First-principles data

We ran r²SCAN with HSE06's shift on Ge<sub>32</sub>As<sub>13</sub>Se<sub>55</sub> glass (remark: a learned potential made the glass; this method failed a lab check: Tauc gap, between like materials) and found that its calculated Tauc gap energy E<sub>T</sub> is 1.329 eV.

We ran r²SCAN with HSE06's shift on 54.3Ta<sub>2</sub>O<sub>5</sub>–18.1La<sub>2</sub>O<sub>3</sub>–27.6HfO<sub>2</sub> glass (mol%) (remark: a learned potential made the glass) and found that its calculated Tauc gap energy E<sub>T</sub> is 4.900 eV and its n at 633 nm is 2.078.

We ran r²SCAN with HSE06's shift on 77SiO<sub>2</sub>–23ZnO glass (mol%) (remark: a learned potential made the glass) and found that its calculated Tauc gap energy E<sub>T</sub> is 5.100 eV and its n at 633 nm is 1.530.

We ran r²SCAN with HSE06's shift on Ge<sub>18</sub>Sb<sub>6</sub>Te<sub>76</sub> glass (remark: a learned potential made the glass; this method failed a lab check: Tauc gap, between like materials) and found that its calculated Tauc gap energy E<sub>T</sub> is 0.641 eV.

When As<sub>17</sub>Ge<sub>6</sub>Se<sub>56</sub>Te<sub>21</sub> glass is calculated with r²SCAN with HSE06's shift (remark: a learned potential made the glass; this method failed a lab check: Tauc gap, between like materials), the calculated Tauc gap energy E<sub>T</sub> is 1.219 eV.

We ran r²SCAN with HSE06's shift on 58.2HfO<sub>2</sub>–20.9TiO<sub>2</sub>–9.9Ta<sub>2</sub>O<sub>5</sub>–11ZrO<sub>2</sub> glass (mol%) (remark: a learned potential made the glass) and found that its calculated Tauc gap energy E<sub>T</sub> is 4.545 eV and its n at 633 nm is 2.136.

When 57.1SiO<sub>2</sub>–23.6B<sub>2</sub>O<sub>3</sub>–19.3Al<sub>2</sub>O<sub>3</sub> glass (mol%) is calculated with r²SCAN with HSE06's shift (remark: a learned potential made the glass), the calculated Tauc gap energy E<sub>T</sub> is 7.053 eV and the n at 633 nm is 1.481.

When 29Al<sub>2</sub>O<sub>3</sub>–36.1SiO<sub>2</sub>–19.4ZrO<sub>2</sub>–15.5SrO glass (mol%) is calculated with r²SCAN with HSE06's shift (remark: a learned potential made the glass), the calculated Tauc gap energy E<sub>T</sub> is 5.715 eV and the n at 633 nm is 1.682.